First-principles data

At the HSE level, C2H6NI2 [P-1] shows a theoretical bandgap of 2.53 eV.
At the r²SCAN level, SnGa2Sr8 [C2/m] shows a theoretical bandgap of 0.00 eV.
At the HSE level, MnBi2GeS6 [R3] shows a theoretical bandgap of 1.21 eV.
At the HSE level, GdS2H [P2_1/m] shows a theoretical bandgap of 3.09 eV.
At the r2SCAN+rVV10 level, AlCl5 [Cm] shows a theoretical bandgap of 2.04 eV.
At the HSE level, ordered Cs1.5Na0.5AgAs [Pm] shows a theoretical bandgap of 1.45 eV.
According to r2SCAN+rVV10, C3H6AgClN4 [Pnma] has a theoretical bandgap of 2.58 eV.
According to r²SCAN, Ni2MgGe [Cmcm] has a theoretical bandgap of 0.00 eV.
At the HSE level, Cd2MgTe3 [Cc] shows a theoretical bandgap of 2.15 eV.
At the HSE level, CrLaAsO [P4/nmm] shows a theoretical bandgap of 0.00 eV.
According to HSE, ordered Ba0.5Sr0.5Cl2 [R-3m] has a theoretical bandgap of 6.71 eV.
According to HSE, C24H27N3O8SZn [P1] has a theoretical bandgap of 3.50 eV.
According to HSE, InZnNa2F8 [P2/m] has a theoretical bandgap of 1.84 eV.
At the HSE level, NpInMgCl6 [P-31c] shows a theoretical bandgap of 3.83 eV.
According to HSE, BaZrF6 [R-3m] has a theoretical bandgap of 8.79 eV.
At the HSE level, KSbClF3 [Pbca] shows a theoretical bandgap of 5.83 eV.